Calculated properties

formula & space group & case & functional & surface energy per unit area [J/m^2] \\
\hline
Ni2LaSi & Cmcm, no. 63 & (150) face, spin polarisation off & r²SCAN & 1.2 \\
Ra4SrZr5O15 & R-3m & (01-15) surface & r²SCAN & 1.1 \\
Ge2ON2 & Cmc21 & (010) surface & r²SCAN & 1.7 \\
PtICl & P-1, no. 2 & (10-1) face & r2SCAN+rVV10 & 0.1 \\